Calculated properties

hydroxylated alpha-phase Al2O3 (0001) with 15.3 × 10¹⁴ bridging OH groups per cm², surface O atom (bonded to 2 Al, and to W of the adsorbate; accepting an H bond from O; level with the adsorbate-free surface's top heavy atom) beside the adsorbed product of the step O-H* + W(NtBu)2(NMe2)2 → O-W(NtBu)2(NMe2)* + HNMe2, coverage = 0.73/nm2 by r2SCAN+rVV10 (remark: the product may have lower forms) -> shortest bond length O-Al 1.80 Å, longest bond length O-Al 1.90 Å, bond length O-W (to the adsorbate) 2.00 Å, hydrogen-bond length from H to its acceptor (accepted from O) 2.17 Å